DFT results

| Compound | Space group | System | Method | Remark | Result |
|---|---|---|---|---|---|
| MgNi$_{2}$Cu$_{3}$ | R$\bar{3}$m | - | hybrid DFT (HSE06) | - | average DOS within approximately ±0.4 eV of the Fermi level 0.421 states/eV per atom |
| HfNb$_{5}$Pd$_{4}$Al$_{6}$ | Amm2 | - | r2SCAN+SOC | - | average DOS within approximately ±0.4 eV of the Fermi level 0.536 states/eV per atom |
| La5AuSn2 | Pbam | - | hybrid DFT (HSE06) | - | average DOS within approximately ±0.4 eV of the Fermi level 0.679 states/eV per atom |
| InGa4P2Sb3 | Cm | - | HSEsol | - | average DOS within approximately ±0.4 eV of the Fermi level 0.011 states/eV per atom |
| LaCuO$_{3}$ | R$\bar{3}$c | W$_\text{La}$, 1 out of 8 | DFT-PBEsol | - | average DOS within approximately ±0.4 eV of the Fermi level 0.294 states/eV per atom |
| Pd$_{2}$In$_{3}$ | P$\bar{3}$m1 | Nb$_\text{Pd}$, 5.56% Nb doping | DFT (r2SCAN) | - | average DOS within approximately ±0.4 eV of the Fermi level 0.329 states/eV per atom |
| Hf$_{2}$Zr$_{2}$WC$_{5}$ | R3m | - | DFT (r2SCAN) | - | average DOS within approximately ±0.4 eV of the Fermi level 0.201 states/eV per atom |
| Sc$_{5}$Ga$_{2}$Te | Fmmm | neutral V$_\text{Sc}$ (12-fold site), 32-atom supercell | DFT (r2SCAN) | - | average DOS within approximately ±0.4 eV of the Fermi level 1.054 states/eV per atom |
| CuCr$_{5}$Se$_{8}$ | I$\bar{4}$m2 | neutral V$_\text{Cr}$ (6-fold site), 28-atom supercell | r2SCAN+rVV10 | - | average DOS within approximately ±0.4 eV of the Fermi level 0.334 states/eV per atom; degree of spin polarisation around E$_{F}$ 67.66 %; net spin magnetization integrated over the cell 24.01 μB; largest single-site spin moment (m$_{max}$) 3.224 μB |
| CaC$_{6}$ | P6$_{3}$/mmc | - | DFT-PBEsol | - | average DOS within approximately ±0.4 eV of the Fermi level 0.215 states/eV per atom |
| Hf3N | P6322 | Mo substituting for Hf, 1 in 18 | optB88-vdW | - | average DOS within approximately ±0.4 eV of the Fermi level 0.612 states/eV per atom |
| Ba$_{3}$Sr$_{2}$Al$_{5}$Sn | P$\bar{6}$m2 | - | DFT (LDA) | doubtful | average DOS within approximately ±0.4 eV of the Fermi level 0.494 states/eV per atom |